First-principles data

LC-ωPBE-D3(BJ)/SMD//B3LYP-D4 predicts that the aqueous-phase hydrolysis of the Si-N linkage by water in the SiF$_3$-N(CH$_3$)$_2$ cluster representing SiCN (+3 explicit H2O, pure H2O, associative) (remark: this method missed its lab check) has a Gibbs energy change ΔG for forming the prereaction complex from the separated reactants at 25 °C of 23.0 kJ/mol, a ΔG‡(TS1) vs. separated reactants (Si–O formation, 25 °C) of 44.8 kJ/mol, a ΔG of the first intermediate (adduct) vs. separated reactants at 25 °C of 22.5 kJ/mol, a Gibbs free energy of the second intermediate (adduct) relative to the separated reactants at 25 °C of 28.6 kJ/mol, an Int3 adduct free energy vs. free reactants (25 °C) of -57.9 kJ/mol and a ΔG‡(TS4) vs. separated reactants, Si-N breaks, 2 H transfers, 25 °C of -9.0 kJ/mol.
r2SCAN+rVV10 predicts that the band of the S-H stretch of hydrogen-bonded SH2 bonded to Zn (the higher in wavenumber of 2 such; one mode per cell) at the reacting site after the step S-H* + SiMe3(NMe2) → S-SiMe3* + HNMe2 on one-third dissociated H$_2$S monolayer on zinc-blende ZnS(110) (one molecule per surface Zn, fragments SH and H) (cell covering 1.2 square nanometres) (remark: the product may have lower forms) has a harmonic frequency of 2072 cm^-1 and a vibrational wavenumber in the harmonic approximation with hydrogen exchanged for deuterium of 1492 cm^-1.
r2SCAN gives a Ga atom (bonded to 6 O; to 5 O without the defect; 3.86 Å from the defect) at interstitial H (charge -1; as H on metal; nearest metals Ga at 1.5 Å, Ga at 1.9 Å, Ga at 2.8 Å, In at 3.0 Å and Ga at 3.1 Å) in a-InGaO (In:Ga = 1:2) (remark: not checked against measurements; a learned potential made the glass; usually not the lowest form at this charge; without the cell's charged background, about 0.2 eV higher per unit of positive charge; with the core hole its sign may differ) a Ga 1s binding energy shift in the initial-state approximation, relative to the Ga mean in the pristine film of -0.34 eV and an initial-state ΔBE(Ga 1s) vs. the same atom without the defect of -0.25 eV.
r2SCAN gives Ge at the coincidence interface of Mo(110) with N-terminated TiN(111) (one solute atom per 0.98 nm², matched at 14:13 surface cells, rotated by 0.8°, TiN strained by 0.2% and -2.7%) (remark: not checked against measurements; an idealized interface, with no sites tried inside the TiN; the fracture surfaces are metastable) an E$_{seg}$,FS (solute, bulk Mo substitutional site to TiN fracture surface, negative if bound) of -1.85 eV.
rev-vdW-DF2 gives the chlorine atom adsorbed on the (100) surface of tungsten (1.2 Cl atoms per nm², energetically preferred site) a maximum host-atom displacement of 0.06 Å and an E$_{strain}$(host) of 0.06 eV.
DD-r2SCAN predicts that a defect pair of Ca on the Y site and F on the O site in cubic yttrium oxide (ground-state configuration in each charge state) (remark: not checked against measurements) has a P$_{min}$ (q = 0), lowest principal value of the elastic dipole tensor P$_{ij}$ (P > 0 for expansion) of 1.6 eV, an intermediate eigenvalue of the elastic dipole tensor in charge state 0 (positive for lattice expansion) of 2.3 eV and a P$_1$ in the 0 charge state (elastic dipole principal values ordered P$_1$ ≥ P$_2$ ≥ P$_3$, positive for dilatation of the crystal) of 2.7 eV.
LDA gives an antiparallel bilayer of GaSe-type AlSe on PtSe2 sliding from AbC AccA to AbC BaaB stacking (stacking listed bottom to top, anions in uppercase, layers strained to a common in-plane lattice constant) (remark: not checked against measurements) a lattice parameter of 3.687 Å, a change in the electrostatic potential jump, upper minus lower vacuum of -116.8 mV, a switchable 2D polarization (half the absolute change in out-of-plane dipole moment per unit area) of 0.517 pC/m, a sliding energy barrier per cell from AbC BaaB stacking of 19.35 meV per unit cell, a sliding barrier per area (out of AbC BaaB stacking) of 1.643 meV/Å² and a sliding barrier per unit cell out of AbC AccA stacking of 18.91 meV per unit cell.
r2SCAN with a full core hole predicts that an O atom (of a hydroxyl; neighbours Ga at 2.01 Å (which has 5 O), Zn at 2.14 Å (4 O), In at 2.33 Å (6 O); H at 0.985 Å; 0.98 Å from the defect) at interstitial H (charge +1; as a hydroxyl; nearest metals Ga at 2.5 Å, Zn at 2.7 Å, In at 2.8 Å, Ga at 3.4 Å and Ga at 3.4 Å) in amorphous In-Ga-Zn oxide (In:Ga:Zn = 1:3:2) (1 eV broadening, energy scale calibrated to ZnO's measured peak) (remark: such values missed their lab check; a learned potential made the glass) has an O K-edge absorption onset at a cross section of 0.25 Mb of 533.80 eV, a centre of gravity of the oxygen K-edge X-ray absorption spectrum over 528–548 eV of 539.14 eV, a location of the 1st of 3 maxima in the O K-edge absorption cross-section of 536.1 eV, an O K-edge XAS peak position (peak 2 of 3) of 537.4 eV and an O K-edge absorption peak energy (3rd of 3 peaks) of 542.8 eV.
r2SCAN+rVV10 gives a Ti atom (in Cl2HOTi; bonded to O and 2 Cl, and to 2 O of the surface) of the adsorbed product of the step O-TiCl3* + H2O → O-TiCl2(OH)* + HCl (earlier: TiCl4 binds at O-H and loses Cl as HCl) on OH-terminated anatase TiO$_2$(001) (4.7 terminal OH nm⁻²) (adsorbate coverage of 0.78 per nm²) (remark: the real surface's full reconstruction is left out; the product may have lower forms) a titanium–chlorine bond length of 2.24 Å.
r2SCAN+rVV10 predicts that a free-standing (001) slab of tetragonal (P42/nmc) Hf$_{0.5}$Zr$_{0.5}$O$_2$ with 6 cation layers (indexed using lattice parameters 3.6, 3.6 and 5.2 Å, Hf planes alternating with Zr planes, 1 exchange(s) of type O → 2 Cl per 26 Å² on each of the two surfaces) (remark: not checked against measurements; it may have no barrier to the lower form; only metastable) has a surface relaxation of the metal-layer spacing d_1,2 compared with the bulk crystal (first layer outermost, mean of both surfaces) of -3.6 %, a surface relaxation of the metal-layer spacing d_2,3 compared with the bulk crystal (first layer outermost, mean of both surfaces) of 0.6 % and a surface relaxation of the metal-layer spacing d_3,4 compared with the bulk crystal (first layer outermost, mean of both surfaces) of -0.8 %.
DLPNO-CCSD(T)/CBS//B3LYP-D4 plus ωB97M-V/SMD solvation gives the aqueous cleavage of the Si-O bond of Si(CH3)2-O in the ring Si(CH3)2O(SiH2O) (a cluster model of a low-k organosilicate) by F⁻ (associative attack at 1 molar etchant, with 3 more water molecules included explicitly) (remark: this method missed its lab check; the change with temperature is unreliable) a log10 of the pseudo-first-order Eyring rate constant per bond in s⁻¹ at 80 °C and 1 mol/L etchant of 5.6.
DD-PBE0 on HSE06 geometries gives La on Zr's site next to N on O's site in ZrSiO4 in I41/amd (charge +1, spin 1/2, about C1 symmetry, nucleus: Zr with 8 O at 2.08 to 2.33 Å, 4.25 Å from the atom with the most spin) (remark: a lower, rearranged state exists) a ⁹¹Zr quadrupole coupling constant C$_Q$ of -31.0 MHz and a Voronoi spin population of the atom of 0.005 electrons.
rev-vdW-DF2 gives the reaction Ti(CH3)2Cp2* → Ti(CH2)(CH3)Cp2* + H* on Si-terminated C54-TiSi2(111) precovered with 8.8 Cl per nm² (1.82 nm² cell) (remark: this method missed its lab check on clean surfaces' barriers; the barrier may be far too high, as the path may not begin at the reactant's lowest pose; the surface itself rearranges; counts from the reactant's rearranged layer; the top may be too high, as its layer is in a higher form than the reactant's; may include a further rebuilding of the surface; only an estimate, as no saddle converged) a TS energy vs. gas-phase reactant of 2.24 eV.
r2SCAN gives an In atom (bonded to 4 O and 1 H; to 5 O without the defect; 2.04 Å from the defect) at an O vacancy holding two H (charge 0; as two H on metals; the missing O was bonded to 4 In; nearest metals In at 2.1 Å, In at 2.2 Å, In at 2.3 Å, In at 2.4 Å and Ga at 3.2 Å) in amorphous In-Ga-Zn oxide (In:Ga:Zn = 4:1:1) (remark: not checked against measurements; a learned potential made the glass; with the core hole its sign may differ) an In 1s binding energy shift in the initial-state approximation, relative to the In mean in the pristine film of 0.46 eV and an initial-state ΔBE(In 1s) vs. the same atom without the defect of 0.20 eV.
HSE06 on r2SCAN geometries gives an O atom (bonded to 1 Ga and 2 Zn; 3.69 Å from the defect) at an O vacancy (charge +2; the missing O was bonded to 1 Ga and 2 Zn; nearest metals Zn at 1.7 Å, Ga at 2.6 Å, Zn at 3.1 Å, Zn at 3.2 Å and Ga at 3.3 Å) in a-GaZnO (Ga:Zn = 1:2) (remark: such values missed their lab check; a learned potential made the glass) a C_Q (e²qQ/h) of ¹⁷O of 4.95 MHz.
LAK on r2SCAN geometries predicts that an O atom (bonded to 2 Ga and 1 Zn at 1.83 to 1.95 Å) in a-InGaZnO (In:Ga:Zn = 1:1:4) (non-defective cell, melt-quench realization 5) (remark: such values missed their lab check; a learned potential made the glass; the sign means little, as η is near 1) has a C_Q (e²qQ/h) of ¹⁷O of -3.55 MHz.
r2SCAN ΔSCF predicts that an O atom (neighbours In at 2.11 Å (which has 5 O), In at 2.23 Å (5 O), In at 2.25 Å (6 O), In at 2.30 Å (6 O); 3.38 Å from the defect) at an O vacancy holding one H (charge +1; as H on metal; the missing O was bonded to 4 In; nearest metals In at 2.2 Å, In at 2.3 Å, In at 2.3 Å, In at 2.4 Å and In at 3.6 Å) in a-InGaO (In:Ga = 3:1) (remark: not checked against measurements; a learned potential made the glass; without the cell's charged background, about 0.2 eV higher per unit of positive charge) has an O 1s binding energy relative to the average for oxygen in the defect-free film of 0.19 eV.
HSE06 on r2SCAN geometries predicts that Ni interstitial at the 90° Shockley partial dislocation in germanium (Ge) in Fd$\bar{3}$m (Burgers vector 1/6⟨112⟩, line along ⟨110⟩, glide plane (111), core structure: glide set, with the double-period reconstruction, one defect per 16.1 Å of line) (remark: the same calculation in r2SCAN missed its lab check in Si; an electronic state is unsure) has a binding energy to the dislocation in charge state 0 (positive = attractive) of 0.60 eV.
r2SCAN with half a core hole gives an O atom (neighbours Ga at 1.82 Å (which has 5 O), Zn at 1.90 Å (4 O), Zn at 1.94 Å (4 O)) in amorphous Ga-Zn oxide (Ga:Zn = 2:1) (defect-free, quenched sample 3, 1 eV broadening, energy scale calibrated to ZnO's measured peak) (remark: not checked against measurements; a learned potential made the glass) a σ$_{peak}$ (O K-edge absorption, 1st of 2 peaks) of 1.35 Mb and a X-ray absorption cross-section σ at the 2nd of 2 O K-edge peaks of 0.80 Mb.
r2SCAN+rVV10//rev-vdW-DF2 predicts that the reaction CH3OH* → CH3O* + H* on Ru(0001) precovered with 0.6 cymene per nm² (1.59 nm² cell, cymene: p-cymene) (remark: the same calculation in rev-vdW-DF2 missed its lab check on clean surfaces' barriers; any barrier to entering the layer is left out) has a TS energy vs. gas-phase reactant of -0.11 eV.
r2SCAN with HSE06 band edges gives Bi on the Mg site in ordered Mg$_{0.25}$Zn$_{0.75}$Se in P$\bar{4}$3m (ordered phase of the alloy, optimal growth conditions for incorporation, chemical potentials of 0 eV (Bi) and -2.23 eV (Mg) relative to their elemental references) (remark: not checked against measurements) a defect formation energy at the valence band maximum (q = +1) of -0.26 eV, a defect formation energy at the valence band maximum (q = -1) of 4.69 eV, a defect formation energy at the valence band maximum (q = -2) of 8.00 eV and a formation energy for E$_F$ in the middle of the band gap of 1.06 eV.
RPBE gives Ru substituting for Si at the (211) twin boundary in C11b WSi$_2$ (0.85 nm² per solute atom) (remark: not checked against measurements) a Rice-Wang change in work of separation per solute atom, solute at its most stable site on either fracture surface (negative if embrittling) of -0.01 eV.
PBEsol on HSE06 geometries predicts that Cd on Ge's site in rutile GeO2 in P42/mnm (charge -1, spin 1/2, about D2h symmetry, nucleus: Ge with 6 O at 1.83 to 1.93 Å, 2.92 Å from the atom with the most spin, mean of 2 alike) has a C$_Q$(⁷³Ge) of -26.9 MHz and a Voronoi spin population of the atom of -0.001 electrons.
ωB97X-D3(BJ) predicts that the gas-phase ligand-exchange reaction W(CH$_3$)$_6$ + BH$_3$ → WH(CH$_3$)$_5$ + BH$_2$CH$_3$ has a W-H bond length in the first product (bond formed by the reaction) of 1.68 Å, a Mayer bond order (MBO) of the newly formed W–H bond in the first product of 0.91, a Hirshfeld partial charge on the W atom of the first product of 0.58 e, a B–C internuclear separation for the new bond in the second-listed product of 1.56 Å, a MBO of the newly formed B–C bond in product 2 of 1.16 and a q(B) (Hirshfeld, second product) of 0.18 e.